A Bi atom occupying a Cd lattice site (BiCd) in wurtz-stannite Cu$_2$CdSiS$_4$ (1 in every 4 substituted) was studied in PBEsol, where its net spin magnetisation per cell equals 1 Bohr magnetons and its largest local spin magnetic moment μ$_{spin}$ equals 0.267 Bohr magnetons.
An I atom occupying a S lattice site (IS) (site 2 of 2) in YAgS$_2$ (P2$_1$2$_1$2$_1$, no. 19) (1 in every 16 substituted) was studied in PBEsol, where its a-axis lattice constant equals 4.021 Å, its lattice parameter b equals 6.490 Å, its unit-cell edge length c equals 13.21 Å, its doped-site bond distance d$_{avg}$, averaged over the 5 nearest neighbours equals 3.133 Å and its change in average atomic volume equals 1.582 %.
PdPt7Zn3 (Cm) was studied in r2SCAN, where its V/N equals 14.8 Å^3/atom.
A neutral K vacancy (VK) in K$_2$HfPoO$_6$ (Fm-3m, no. 225) (30-atom cell, μ$_i$ = μ$_i$(pure element)) was studied in r2SCAN, where its formation enthalpy equals 5.24 eV.
Within r2SCAN, K$_2$C$_4$N$_4$IBr (C2/m, no. 12) is found to have a G$_{VRH}$ of 4.09 GPa, a VRH-averaged elastic modulus E of 11.12 GPa, a VRH Poisson's ratio of 0.358, an aggregate compressional wave velocity V$_P$ of 2.888 km s⁻¹, a speed of sound (shear waves, polycrystal) of 1.359 km s⁻¹ and a Debye characteristic temperature from elastic data of 157.3 K.
Within r2SCAN, a neutral Mg vacancy (4-fold site) in Mg2SiGeO6 (P1) (30-atom cell) is found to have an avg. 1NN radial relaxation around the defect (+ outward, − inward) of -0.199 Å and a largest displacement magnitude among host-lattice atoms of 0.710 Å.
The (1 0 0) facet of BaCoTe₂O₈ (C2/m) (t_film = 4.2 Å) was studied in r²SCAN+rVV10, where its E$_{vac}$ − E$_{CBM}$ equals 6.18 eV.
Within r²SCAN+SOC, a La atom occupying a Sr lattice site (LaSr) in SrMg$_2$Au (Cmcm, no. 63) (1 in every 8 substituted) (remark: doubtful: it includes the strain energy of another functional's geometry) is found to have an energy of substitution of -0.16 eV.
Within r2SCAN, a TiNbCAs(11-20) slab (P-3m1, no. 164) (d$_{slab}$ = 4.9 Å) is found to have a mean NN distance of 2.220 Å, a film thickness (nucleus to nucleus) of 3.934 Å and a shortest interatomic distance of 2.052 Å.
Within MACE-MPA-0 (machine-learned potential), Mn$_2$Fe$_4$Pt$_3$Ni$_3$ (P4mm, no. 99) is found to have a formation enthalpy of -0.13 eV atom⁻¹.
a Cs$_2$GeBr$_6$(110) slab (Fm-3m, no. 225) (d$_{slab}$ = 15.1 Å) was studied in HSE03, where its VBM depth below vacuum equals 7.01 eV.
A neutral Zr vacancy (site 3 of 3) in Zr3SeTe5 (P3m1) (36-atom cell) was studied in HSE06+D3(BJ), where its density of states N(E) averaged over approximately E$_F$ ± 0.4 eV equals 0.277 states/eV per atom.
Within TM, a Te atom occupying a Se lattice site (TeSe) in Pd$_2$Se$_3$ (R-3c, no. 167) (1 in every 24 substituted) is found to have a density of states N(E) averaged over approximately E$_F$ ± 0.4 eV of 0.533 states/eV per atom.
a BaPt$_3$As(100) slab (Cmcm, no. 63) (d$_{slab}$ = 12.7 Å) was studied in r2SCAN, where its mean NN distance equals 2.566 Å, its film thickness (nucleus to nucleus) equals 11.37 Å and its shortest interatomic distance equals 2.356 Å.
Within rVV10, CoPt$_3$Se$_8$ (R-3m, no. 166) is found to have a V/N of 22.3 Å^3/atom.
A film, in (100) orientation, of Ba$_2$PtPd (thickness t ≈ 11 Å (ordered-cell indices)) was studied in PBEsol, where its a-axis lattice constant equals 4.615 Å, its lattice parameter b equals 8.711 Å, its mean NN distance equals 2.909 Å and its vertical height h between the lowest and highest atoms equals 8.973 Å.
disodium disulfide (I4/mmm, no. 139) was studied in BLYP (remark: doubtful), where its hole conductivity effective mass (directional harmonic mean) equals 1.060 m_e.
Ti$_3$V$_2$Al (Cmmm, no. 65) was studied in PET-MAD-S 1.6 (machine-learned potential) (remark: doubtful: it relaxed to a cell whose proportions differ from the given one's by over 8%), where its speed of sound (shear waves, polycrystal) equals 2.838 km s⁻¹ and its Debye characteristic temperature from elastic data equals 380.8 K.
Within AM05, the neutral Sb self-interstitial (Sb$_{\mathrm{i}}$) in In$_3$Al$_3$P$_4$Sb$_2$ (P1, no. 1) (48-atom cell, μ$_i$ = μ$_i$(pure element)) (remark: doubtful: it includes the strain energy of another functional's geometry) is found to have a formation enthalpy of 2.36 eV.
A neutral Pt vacancy (VPt) (4-fold site) in La$_3$Pt$_4$Ge$_2$Si$_2$ (Immm, no. 71) (33-atom cell, μ$_i$ = μ$_i$(pure element)) was studied in PBEsol, where its formation enthalpy equals 2.17 eV.
Cd$_3$PbSnSe$_2$Te$_3$ (C2, no. 5) was studied in PET-OMAD-S (machine-learned potential) (remark: doubtful: the cell and its end members may not have kept one structure), where its mixing enthalpy with respect to Imm2 Pb$_4$SnSe$_2$Te$_3$ and Imm2 Cd$_4$SnSe$_2$Te$_3$ equals 6.198 meV per atom.
In substituting for V in Ba2VS4 (P21/m) (1 in 4) was studied in optB88-vdW (remark: doubtful: it includes the strain energy of another functional's geometry), where its energy of substitution equals 1.17 eV.
Within r2SCAN, a HgZn$_2$SSe$_2$(100) slab (I-4m2, no. 119) (d$_{slab}$ = 4.0 Å) is found to have a VBM depth below vacuum of 5.49 eV.
The (010) surface of Ca2CdSb2 (Pnma) (9.2 Å film) was studied in HSE06, where its calculated E$_{gap}$ equals 1.05 eV.
Ga2Te5 (C2/m) was studied in r²SCAN+D3(BJ), where its formation enthalpy equals -0.28 eV atom⁻¹.
Within r²SCAN+rVV10, a Sc$_2$Co$_3$Ga(10-10) slab (P6$_3$/mmc, no. 194) (d$_{slab}$ = 12.9 Å) is found to have a net spin moment of 0.65 μ_B/atom.
Li$_2$Ga$_2$Se$_3$S (C2, no. 5) was studied in PET-MAD-S 1.6+D3(BJ) (machine-learned potential), where its compression modulus equals 42 GPa.
A P atom occupying an O lattice site (PO) (site 2 of 3) in Cs$_3$HSe$_2$O$_8$ phase III (with 12.5% phosphorus) was studied in LDA (remark: doubtful), where its calculated largest gap near E$_F$ equals 2.030 eV.
a UCuBi$_2$(100) slab (P4/nmm, no. 129) (d$_{slab}$ = 4.5 Å) was studied in PBEsol (remark: not the ground state), where its density of states N(E) averaged over approximately E$_F$ ± 0.2 eV equals 1.764 states/eV per atom, its spin polarization near E$_F$ equals 86.09 % and its largest local spin magnetic moment μ$_{spin}$ equals 2.359 Bohr magnetons.
Within PBEsol, Cd$_3$HgS$_2$Se$_2$ (R3m, no. 160) is found to have a V/N of 26.5 Å^3/atom.
A neutral F vacancy (4-fold site) in CsCOF3 (P21/c) (24-atom cell) was studied in BLYP, where its calculated HOMO-LUMO gap equals 1.393 eV.
Within r²SCAN+rVV10, FeCo2 (P-3m1) is found to have a density of states N(E) averaged over approximately E$_F$ ± 0.4 eV of 0.746 states/eV per atom, a spin polarization near E$_F$ of -63.35 % and a largest local spin magnetic moment μ$_{spin}$ of 3.013 Bohr magnetons.